Simulation summary

According to DFT (r2SCAN), Au2AgIn(100) (I-4m2) (film thickness 8.2 Å) has a surface formation energy of 0.94 J/m^2.